Computed values

Within harmonic phonons (r2SCAN+U, with PBEsol+U's Born charges), Al2 Be1 O6 V1 (Pna2_1) is found to have a softest zone-centre optic mode frequency (r²SCAN+U, negative when imaginary) of 167 cm⁻¹, a highest Γ-point phonon frequency without LO-TO splitting (r2SCAN+U) of 931 cm⁻¹, a lowest vibrational frequency among modes that double the unit cell (r2SCAN with Hubbard U, negative for an unstable mode) of 95 cm⁻¹, a frequency of the most unstable phonon mode from r²SCAN+U (negative, or 0 if all modes are stable) of 0 cm⁻¹, a phonon ω_max (r2SCAN+U) of 1012 cm⁻¹ and an average phonon frequency (r2SCAN+U) of 500 cm⁻¹.

Within r2SCANh, Ba3 Ge1 Hf2 O9 (R-3m) is found to have a calculated minimum direct band gap of 5.04 eV, a mass density of 7.77 g/cc and an energy above the convex hull of competing phases of 16 meV/atom.

Within DFT (PBE), Cu2 Mn1 O4 (Imma) (compare: mixture) is found to have a PBE-optimized volume of 10.33 A^3/atom, a PBE formation energy of -1.016 eV/atom and a largest local magnetic moment in PBE of 2.38 Bohr magnetons.

Within r2SCAN+rVV10, K2TaO3F (I4mm) is found to have a mass density of 5.14 g/cc, an energy above the convex hull of competing phases of 14 meV/atom and a cohesive energy of the solid of 5.77 eV/atom.

Al1 C1 Li1 (F-43m) was studied in r2SCAN+rVV10, where its total magnetic moment per atom equals 0.00 Bohr magnetons per atom.

Within DFT (PBE), Cl4 O2 Re1 Rh1 (C2/m) is found to have an enthalpy of formation of -0.92 eV/atom.

Na1 Sb1 Se2 (Cc) was studied in G0W0@r2SCAN (with r2SCAN's spin-orbit coupling added), where its smallest direct bandgap in single-shot GW (G₀W₀) with spin–orbit effects equals 1.48 eV and its smallest vertical gap minus band gap by single-shot GW including spin-orbit effects equals 0.11 eV.

Ba1 Mn1 N1 O1 (P4/nmm) (compare: mixture) was studied in DFT (PBEsol), where its PBEsol equilibrium volume equals 14.36 A^3/atom, its PBEsol formation energy equals -1.432 eV/atom and its maximum atomic moment m_max at the PBEsol level equals 2.88 Bohr magnetons.

Na2 P1 Pt1 (P6_3/mmc) was studied in r2SCAN meta-GGA, where its total magnetic moment per atom equals 0.00 Bohr magnetons per atom.

As2 Cs1 F7 (P-1) was studied in r2SCAN meta-GGA, where its mass density equals 3.56 g/cc and its cohesive energy of the solid equals 3.71 eV/atom.

Within r2SCAN meta-GGA, Mo1 N2 (P6_3/mmc) is found to have a shear modulus of 217 GPa and a Young's modulus E of 539 GPa.

Within r2SCAN meta-GGA, scheelite HfGeO4 is found to have a total magnetic moment per atom of 0.00 Bohr magnetons per atom.